Computed values

Formula  Symmetry  Method  Result
orthorhombic Mg₂CuAg₅  Pbam  r2SCAN  density of states at the Fermi level 0.30 per eV per atom
monoclinic Ca₂SiS₄  P2₁/m  r2SCAN  electron mass 4° off the c-axis 0.47 m_e; m_e* at 4° from the (100) plane normal 0.78 m_e; electron m* (∥ b) 0.84 m_e
Sr2MnHfS5  Cmc21  r2SCAN  average Bader volume of Sr 18.7 Å3; average Bader volume of Mn 13.1 Å3; average Bader volume of Hf 12.5 Å3; average Bader volume of S 29.2 Å3
triclinic KV₄(P₄O₁₃)(PO₄)(P₂O₇)  P-1  r2SCAN+U shifted to the HSE06 gap  direct absorption onset at α = 1 μm⁻¹ 3.34 eV; calculated optical absorption onset relative to E_g 0.06 eV; direct absorption onset at α = 10 μm⁻¹ 5.37 eV; direct absorption coefficient at 589 nm 0.00 per μm; ideal PCE at 0.5 μm absorber thickness (direct transitions only) 1.9 %
tetragonal RaAg₂O₄  I4₁/a  HSE06  calculated energy gap 2.41 eV
trigonal CsRbAu₂Hg₂  P-3m1  r2SCAN  imaginary part of the interband dielectric function at 3 eV 7.7; imaginary part of the interband dielectric function at 5 eV 3.0
monoclinic SrCu₃Sb₂  C2/m  r2SCAN  DOS at E_F with SOC 0.24 per eV per atom
orthorhombic AgIn₃Bi₂  Cmcm  r2SCAN+rVV10  Re ε_r at 633 nm wavelength -23; imaginary dielectric function ε_2(633 nm) 36